Computed values

- AlTlCs2Cl6 in Fm-3m, -1.5% biaxial strain parallel to (111): DFT (r2SCAN) hole mass (harmonic mean over directions) 1.292 m_e, energy relative to the unstrained cell 1.276 meV/atom, mean in-plane stress, positive in tension -0.368 GPa
- Sn3Co7 in C2/m: DFT (PBEsol) volume 12.9 Å³/atom
- WTa6Si in Pm-3: BEEF-vdW formation energy -0.13 eV/atom
- iron(III) bromide (FeBr3) in R-3: DFT (LDA) (remark: not the ground state; doubtful: the smearing may have much effect on the result) magnetic moment 1.16 μB/atom
- perfluoropentacene (C22F14) in P2_1/c, -3% biaxial strain parallel to (010): HSE12 electron effective mass 2.68 m_e
- Sn2Hf2S5Se3 in Pm, fixed Hf2Ti2S5Se3 cell: rev-vdW-DF2 computed band gap 0.00 eV
- BiPd6Ca in Amm2: DFT (PBEsol) density of states within about 0.4 eV of the Fermi level 0.533 states/eV per atom, energy relative to the P4/mmm order -2.960 meV/atom
- Ru5NbGe4 in P4/mmm: PET-OMat-S (machine-learned potential) elastic constant C44 46.55 GPa, Poisson's ratio (Hill average) 0.351, longitudinal speed of sound in a polycrystal 5.416 km/s, transverse speed of sound in a polycrystal 2.595 km/s, elastic Debye temperature 357.2 K
- Ru2Co3Mo3 in Pmm2: DFT (PBEsol) lowest optical phonon at the zone centre (negative if imaginary) 78.31 cm⁻¹
- BaCaMnO4 in I4mm: vdW-DF (remark: doubtful: it includes the strain energy of another functional's geometry) formation energy -2.75 eV/atom
- tristrontium tungstate (Sr3WO6) in C2/m, +1% biaxial strain parallel to (010): DFT (PBEsol) volume 14.9 Å³/atom
- GaCu2AgTe4 in I-42m: DFT (r2SCAN) density of states within about 0.2 eV of the Fermi level 0.577 states/eV per atom